Computed values

β-Ga2O3, Pd replacing Ga, octahedrally coordinated Ga site, q = +1, defect density 1e20 cm⁻³, without phonon-carrier scattering by HSE06 (partly with r2SCAN force constants) + T-matrix and Boltzmann transport (remark: the same calculation in r2SCAN missed its lab check on dopants that give free carriers; the defect's scattering is probably a little low) -> average phonon-defect scattering rate at 1.5 THz 0.64 ns⁻¹, average phonon-defect scattering rate at 2 THz 2.6 ns⁻¹, average phonon-defect scattering rate at 3 THz 10 ns⁻¹, average phonon-defect scattering rate at 4 THz 35 ns⁻¹, average phonon-defect scattering rate at 6 THz 35 ns⁻¹
silanol-terminated SiO2 (α-cristobalite, (101) face) with 4.9 single ≡Si–OH sites per nm², C atom (in C9H23HfN2O; bonded to 3 H and C; one of 4 alike) of the adsorbed product of the step O-Hf(NEtMe)3* + iPrOH → O-Hf(NEtMe)2(OiPr)* + HNEtMe (earlier: Hf(NEtMe)4 binds at O-H and loses NEtMe as HNEtMe), surface coverage 0.61 nm⁻² by r2SCAN ΔSCF on r2SCAN+rVV10 geometries (remark: not checked against measurements; the product may have lower forms) -> C 1s CLS referenced to C bonded to 3 H and C in the free iPrOH molecule, mean of 2 such atoms -0.74 eV, initial-state part of the C 1s shift (relative to C bonded to 3 H and C in gaseous iPrOH, a mean over 2 such atoms) 0.26 eV, final-state (screening) part of the C 1s shift (relative to C bonded to 3 H and C in gaseous iPrOH, a mean over 2 such atoms) -1.00 eV
monoclinic HfO2, N–Ta complex (N_O–Ta_Hf), O site type: 3 × Hf at mean 2.08 Å, spin polarization 0 μB at q = +2 and 1 μB at q = +1 by HSE06 hybrid DFT (remark: one charge is never the lowest (negative U); a lower electronic state was found; the host also self-traps holes; such energies were too low in their lab check) -> vertical hole photoionization energy of the defect in charge state +2 5.18 eV
Cu(CF3C(O)CC(CF3)O)(vtms) adsorbed on Al/Cu-terminated θ-CuAl2(101), vtms: vinyltrimethylsilane, SiC5H12 by rev-vdW-DF2 (remark: this method missed its lab check; a bond is so stretched that an adsorbate may be little more than its pieces) -> formation energy with respect to solid Cu and gas-phase CH4, SiH4, H2O, HF and H2 11.17 eV